Computed values

Calculations on In4B4P2SbAs5 (I-42m) with r2SCAN (remark: doubtful: the gap is so narrow that the bands may be crossed or inverted) yield a calculated E_gap of 0.05 eV. With HSE06+D3(BJ), we obtain for a two-dimensional structure of VSb3Se8 (R-3m) (2 layers) a calculated E_gap of 0.00 eV.